## Mg2PtSn in P4/mmm, (110) surface, 8.9 Å film
r2SCAN results
surface energy: 0.86 J/m²

## GeI$_2$La$_2$ in R$\bar{3}$m, isolated sheet, 3 monolayers
HSE06+D3 results
ionization potential: 5.17 eV

## AlHfNiPd in P$\bar{6}$m2, Ni$_{\mathrm{Pd}}^{×}$, 32-atom host supercell, chemical potentials taken from the elemental phases
r2SCAN+rVV10 results
formation energy: 0.38 eV

## Au$_2$GaScZn$_2$ in P$\bar{3}$m1
HSE06 results
density of states within about 0.2 eV of the Fermi level: 0.287 states/eV per atom

## Ag$_2$S$_3$Si in P2$_1$/c, Pt$_{\mathrm{Ag}}$ (4-fold site), doped with 12.5% platinum
PBEsol results
remark: doubtful
net spin moment of the cell: 0.499 μB

## AlAu$_4$ in I4/m, (101) slab, 11.6 Å thick layer
r2SCAN results
work function: 4.87 eV

## As$_3$ScTe$_3$Y$_5$ in Cm
r2SCAN+D3(BJ)-ATM+SOC results
density of states within about 0.4 eV of the Fermi level: 0.391 states/eV per atom

## Ca$_3$Cu$_2$P$_4$Zn$_2$ in P$\bar{3}$m1, Zn$_{\mathrm{P}}^{×}$ (4-fold site), 44-site supercell
PBEsol results
remark: doubtful: the moment doesn't fit the electron count, so bands are partly filled on this k-mesh
theoretical gap between filled and empty levels: 0.000 eV

## H$_4$N$_2$TeZn in P2$_1$, Va$_{\mathrm{H}}^{×}$ (site 4 of 4), 32-site supercell
r2SCAN results
net spin moment of the cell: 1 μB

## AlIn$_2$Sr$_2$ in C2/m
r2SCAN+rVV10 results
theoretical band gap: 0.00 eV

## NpOS in P4/nmm, (100) slab, 9.4 Å thick layer
PBEsol results
surface energy: 0.97 J/m²

## BaZn, (110) film, about 11 Å thick
MS-PBEl results
density of states within about 0.2 eV of the Fermi level: 0.883 states/eV per atom

## Mg2Hg2Te3Se in Pm
LDA results
remark: doubtful: it includes the strain energy of another functional's geometry
energy of mixing from MgHgTe2 and MgHgSe2 in the Pmn21 structure: -13.23 meV/atom

## AlCoPdSc in F$\bar{4}$3m, Va$_{\mathrm{Co}}^{×}$, 32-atom host supercell, chemical potentials taken from the elemental phases
MACE-MPA-0 (machine-learned potential) results
formation energy: 0.50 eV

## AsBa$_2$GePt$_6$ in R$\bar{3}$m, Pb$_{\mathrm{As}}$, site fraction 1/4
r2SCAN results
lattice constant a: 6.791 Å
lattice constant c: 16.71 Å
mean distance from the doped site to its 6 nearest neighbours: 2.609 Å
change in volume per atom: 2.303 %

## Ru$_6$Ti$_5$W in Immm, (001) slab, 6.5 Å thick layer
GAM results
remark: doubtful
density of states within about 0.2 eV of the Fermi level: 0.836 states/eV per atom

## Li3WO3F3 in R3
PBEsol results
density: 5.000 g/cm³
mean distance to the nearest neighbour: 1.915 Å
lattice constant a: 5.062 Å
lattice constant c: 13.90 Å
mean distance from Li to its 6 nearest neighbours: 2.085 Å

## Tl2Cu2SnSe4 in Fmm2, (110) surface, 8.0 Å film
SOGGA results
ionization potential: 5.14 eV

## AgPd$_3$ in P6$_3$/mmc, (0001) slab, 6.9 Å thick layer
EAM (force field) results
surface energy: 1.35 J/m²

## C$_9$Mg$_2$Nb$_{16}$ in C2/m, intermediate defect pair
r2SCAN results
density of states within about 0.4 eV of the Fermi level: 0.491 states/eV per atom
interaction energy of the pair (negative for attraction): -0.204 eV

## fcc Ir in Fm$\bar{3}$m
MS-B86bl results
density of states within about 0.4 eV of the Fermi level: 0.888 states/eV per atom

## Al$_2$B$_3$GaIn$_2$P$_8$ in P222
r2SCAN results
formation energy: -0.24 eV per atom

## 2H-MoSe$_2$, Ni$_{\mathrm{Mo}}$, site fraction 1/8
HSE06+D3(BJ) results
substitution energy: 4.27 eV

## Mg$_2$SeTe in I$\bar{4}$2d
HISS results
theoretical band gap: 3.62 eV